DFT results

Compound & Space group & Case & Method & Remark & Result \\
\hline
Ga$_3$AlSe$_3$S & P3m1 & - & rev-vdW-DF2 & - & median ħω of optical transitions 4.672 eV \\
BaAu$_2$SiS$_3$Se & P1 & - & r2SCAN0 & - & median ħω of optical transitions 7.423 eV \\
SrPbMgH$_6$ & P3m1 & - & r2SCAN & - & median ħω of optical transitions 4.794 eV \\
Ca$_5$B$_3$O$_9$F & Cm & +2.25% shear, axes [100] and [010] & r2SCAN & - & median ħω of optical transitions 11.09 eV; E$_{strained}$ − E$_{unstrained}$ 1.062 meV per atom; τ 1.195 GPa \\
GaAlTe$_3$ & Cmc2$_1$ & - & rev-vdW-DF2 & - & median ħω of optical transitions 3.291 eV; m$_h$* (harmonic average over directions) 0.496 m_0 \\
LiAgSiSSe$_2$ & P2$_1$ & - & r2SCAN & - & median ħω of optical transitions 5.970 eV \\
Li$_4$SnSiS$_6$ & P1 & +4.5% strain along [100], no Poisson relaxation & PBEsol & - & median ħω of optical transitions 6.108 eV; E$_{strained}$ − E$_{unstrained}$ 7.577 meV per atom; stress along the uniaxial loading direction (positive for tension) 2.730 GPa \\
SrHfSe$_3$ & Amm2 & - & PBEsol & - & median ħω of optical transitions 2.867 eV \\
BaAs$_2$Nb$_2$O$_9$ & I4/mmm & - & r2SCAN+D3(BJ) & - & median ħω of optical transitions 6.005 eV \\
Pb$_2$SnZnS$_4$ & Pm & - & r2SCAN & - & median ħω of optical transitions 4.640 eV \\
Lu$_2$ScAgO$_6$ & P-1 & - & PBEsol & - & median ħω of optical transitions 5.319 eV \\
Sr$_3$MoO$_6$ & C2/m & at 5 GPa & mBEEF & - & median ħω of optical transitions 8.129 eV \\
AuRhO$_2$ & R-3m & +1.8% shear, axes [1-100] and [0001] & r2SCAN & - & median ħω of optical transitions 3.486 eV; E$_{strained}$ − E$_{unstrained}$ 0.395 meV per atom; τ 0.543 GPa \\
NaAu$_3$ZrSe$_2$S$_2$ & Cmm2 & - & HSE06+BSE & - & median ħω of optical transitions 4.222 eV \\
CS$_2$ & Cmce & -2.4% equibiaxial strain in (001) & LDA & doubtful: it relaxed to a cell whose proportions differ from the given one's by over 8% & median ħω of optical transitions 3.725 eV; average in-plane normal stress (+ tensile, − compressive) -0.267 GPa \\
Cs$_6$BiSbSe$_6$ & R3m & constrained to the Cs$_6$BiSbTe$_6$ lattice & r2SCAN & - & median ħω of optical transitions 5.465 eV \\
CsKO8BrCl & R3m & - & r2SCAN & - & median ħω of optical transitions 11.88 eV \\
SiCl$_4$ & I-43m & at 1.5 GPa & DD-r2SCANH & doubtful: the result may owe much to the strain of another method's geometry & median ħω of optical transitions 14.51 eV \\
NaZrPO$_5$ & C2/c & +1.2% equibiaxial strain in (001) & r2SCAN & - & median ħω of optical transitions 10.44 eV; E$_{strained}$ − E$_{unstrained}$ 1.659 meV per atom; average in-plane normal stress (+ tensile, − compressive) 1.962 GPa \\
Na$_2$Li$_2$TiS$_2$O$_2$ & C2/m & at 16 GPa & mBJ & - & median ħω of optical transitions 5.349 eV \\
ZnSiP$_2$ & Pna2$_1$ & - & TASK & - & median ħω of optical transitions 5.487 eV \\
Cs$_4$BiSbO$_5$ & Cm & - & v2-sregTM & - & median ħω of optical transitions 6.983 eV \\
C$_5$N$_4$ & R3c & +3% equibiaxial strain in (11-20) & mTASK & - & median ħω of optical transitions 9.816 eV \\
BaZrO3 & I4/mcm & +6.75% shear strain between [100] and [001] & r2SCAN & - & median ħω of optical transitions 8.844 eV; E$_{strained}$ − E$_{unstrained}$ 18.75 meV per atom; τ 6.097 GPa \\